Simulation summary

1. trigonal Zr2HfCN2 [P-3m1]: r2SCAN N(E) within ~0.4 eV of EF 0.277 states/eV per atom
2. orthorhombic W3GeSi5 [Fmm2], Ga substitutional on Si (next to 3 Ge, 2 Si and 5 W), on 1 of 15 sublattice sites: LAK N(E) within ~0.4 eV of EF 0.157 states/eV per atom
3. rhombohedral Si5C3Ge2 [R3m], B substitutional on C (site 3 of 3), doped with 16.7% boron: GFN1-xTB (tight binding) N(E) within ~0.4 eV of EF 0.144 states/eV per atom
4. CoNiSi4 [P4/mmm], neutral Ni vacancy, under -2% of biaxial strain in the (001) plane, 24-atom cell: PBEsol N(E) within ~0.4 eV of EF 0.242 states/eV per atom
5. orthorhombic CoNiAs2 (cobalt nickel arsenide) [Pnnm], (001) slab, d_slab = 5.4 Å: PBE N(E) within ~0.4 eV of EF 0.825 states/eV per atom
6. Re2CrMoO12 (rhenium chromium molybdenum oxide), ultrathin sheet: AM05 N(E) within ~0.4 eV of EF 0.180 states/eV per atom, spin polarization near the Fermi level 12.65 %
7. TiHfCN [R3m], neutral N interstitial, 28-atom cell: optB88-vdW N(E) within ~0.4 eV of EF 0.275 states/eV per atom
8. trigonal PtSSe [P3m1]: PBEsol (remark: doubtful: the average over energy may be far from the value at the Fermi level itself, and can even change the other way) N(E) within ~0.4 eV of EF 0.201 states/eV per atom
9. rhombohedral Gd-Y-Fe compound GdY2Fe9 [R3m]: PBEsol N(E) within ~0.4 eV of EF 1.102 states/eV per atom, spin polarization near the Fermi level -20.64 %, maximum atom-resolved spin moment 6.721 Bohr magnetons
10. trigonal TaSn4S10 (tantalum tin sulfide) [P-3m1]: rVV10 N(E) within ~0.4 eV of EF 0.175 states/eV per atom
11. rhombohedral V2MnGaO6 (vanadium manganese gallium oxide) [R3]: LDA N(E) within ~0.4 eV of EF 0.484 states/eV per atom, spin polarization near the Fermi level 79.34 %, maximum atom-resolved spin moment 4.061 Bohr magnetons
12. rhombohedral GaInPSb [R3m], neutral vacancy on the In sublattice, simulation box of 28 atoms: PBE N(E) within ~0.4 eV of EF 0.226 states/eV per atom
13. orthorhombic BiSbCl8 [Immm]: LDA (remark: doubtful: the cells may differ in a second way, such as a distortion that only some of them made, so their differences needn't come from the stated change) N(E) within ~0.4 eV of EF 0.256 states/eV per atom
14. LaZn5 [P6/mmm]: r2SCAN N(E) within ~0.4 eV of EF 0.354 states/eV per atom
15. trigonal Ti2TaSi3C6 [P3m1], Bi substitutional on Ti (site 2 of 2), on 1 of 6 sublattice sites: PBEsol (remark: doubtful: the average over energy may be far from the value at the Fermi level itself, and can even change the other way) N(E) within ~0.4 eV of EF 0.205 states/eV per atom
16. hexagonal LaYRu6B4 (lanthanum yttrium ruthenium boride) [P6/mmm]: PBEsol N(E) within ~0.4 eV of EF 0.718 states/eV per atom